Calculated properties

TiSiC2 (P63mc) | MACE-MPA-0 (machine-learned potential) | modulus of rigidity (Hill average): 56.47 GPa | polycrystalline Young's modulus (Hill): 148.7 GPa | stiffness matrix element C11: 293.4 GPa | stiffness matrix element C12: 135.2 GPa | stiffness matrix element C13: 114.3 GPa | stiffness matrix element C33: 111.5 GPa
BiSbBr6 (R3), free-standing 2D crystal, 3 layers | r2SCAN+rVV10 | CBM depth below vacuum: 4.21 eV
1T-CrTe2 (P-3m1), sheet, 1 layer | DFT (PBEsol) | N(E) within ~0.2 eV of EF: 0.638 states/eV per atom | electron spin polarization in an energy window around EF: 67.88 % | maximum local spin moment: 2.597 μ_B
Mg6SiGe2(001) (Immm), 13.5 Å film | DFT (PBE) | ionization potential: 3.61 eV
RhLaGe3 (I4mm) | PET-OMAD-S (machine-learned potential) | mean atomic volume: 19.3 Å3/atom
γ-AlTi(101), 9.2 Å film | DFT (r2SCAN) | N(E) within ~0.2 eV of EF: 1.115 states/eV per atom
AlMg(10-10) (R-3m), 7.0 Å film | DFT (PBEsol) | WF: 3.77 eV
Nb2SeS3Br4 (Cm), sheet, 1 layer | optB88-vdW | ionization potential: 5.76 eV
NbRuBa2O6 (P4/mmm), N_O (next to 2 Nb), 8.33% N | DFT (PBE) | N(E) within ~0.4 eV of EF: 0.292 states/eV per atom | electron spin polarization in an energy window around EF: -16.75 %
rock salt AgCl(001), 8.2 Å film | HSE03 | ionization potential: 6.12 eV; vs lab value: AgCl (Fm-3m): ionisation energy = 7.55 eV (UPS)
full-Heusler MnCo2Si | DFT (LDA) | N(E) within ~0.2 eV of EF: 0.294 states/eV per atom | mean Fermi velocity ⟨vF⟩: 5.271 10⁵ m/s | electron spin polarization in an energy window around EF: 98.52 % | maximum local spin moment: 3.169 μ_B; vs lab value: ordered moment = 3.57 μB (Heusler, for Mn)
TaNbN2 (Imm2), (100) surface, 4.4 Å film | WC (remark: doubtful: it includes the strain energy of another functional's geometry) | surface energy σ: 3.50 J m⁻²